First-principles data

Within transition-state theory on HSE06-D3(BJ)//r2SCAN+rVV10, bis(cyclopentadienyl)cobalt adsorbed on amorphous HfO2 with 6.7 OH per nm² (1.19 nm² cell) (remark: not checked against measurements; one patch of a glass that a learned potential made) is found to have a molecular desorption activation energy from the local Arrhenius slope at 250 °C of 1.15 eV, a decadic logarithm of the molecular desorption rate constant in s⁻¹ at 150 °C of 3.2, a decadic logarithm of the molecular desorption rate constant in s⁻¹ at 250 °C of 5.8, a decadic logarithm of the molecular desorption rate constant in s⁻¹ at 350 °C of 7.6 and a decadic logarithm of the molecular desorption rate constant in s⁻¹ at 450 °C of 8.8.